Simulation summary

Compound	Space group	Case	Theory	Remark	Result
orthorhombic Be2PN3	Cmc2_1	+1.5% uniaxial strain parallel to [001]	r2SCAN+D3(BJ)-ATM	without LO-TO splitting	maximum zone-center phonon frequency (no LO-TO splitting) 1027 cm-1
rhombohedral Ga4Al3PAs6	R3m	-	SevenNet-0 (machine-learned potential)	-	mean atomic volume 23 A^3/atom
hexagonal V2W3N5	P-6m2	-	PBEsol	-	formation energy per atom -0.8 eV/atom
monoclinic NaAgO2	C2/m	-	HSE06	-	calculated minimum direct energy gap 2.732 eV
rhombohedral GaAl3P3Sb	R3m	-	optPBE-vdW	-	mean atomic volume 23 A^3/atom
orthorhombic CdMg3SeTe3	Amm2	-	HSE03	-	mean atomic volume 32 A^3/atom
hexagonal YNbN2	P6_3/mmc	-	HSE06	-	calculated band-gap energy 0.3 eV
MoBr3	R-3c	-	HSE06	not the ground state; doubtful: two programs disagree under PBEsol	largest atomic spin magnetic moment 2.470 μ_B
orthorhombic TaWGe2Si2	Cmmm	-	PET-OMAD-S (machine-learned potential)	-	incompressibility 182 GPa
tetragonal Ag5Cu3	P4/mmm	-1.5% uniaxial strain parallel to [110]	PET-OMat-S (machine-learned potential)	-	min. optical phonon freq. at Γ (imag. as negative) 43.73 cm-1
trigonal SrMg2S3	P-3m1	-	r2SCAN	-	min. optical phonon freq. at Γ (imag. as negative) 105.9 cm-1; average lattice thermal conductivity at 300 K 3.741 W/(m·K); lattice thermal conductivity κ_⊥ (normal to c) at 300 K 3.973 W/(m·K); c-axis lattice thermal conductivity at 300 K 3.276 W/(m·K); average lattice thermal conductivity of the isotopically pure crystal at 300 K 3.788 W/(m·K)
tetragonal V3Se2	I4/mmm	cell parameters taken from Nb3Se2	HSE06	-	DOS within ~0.2 eV of E_F 0.604 states/eV per atom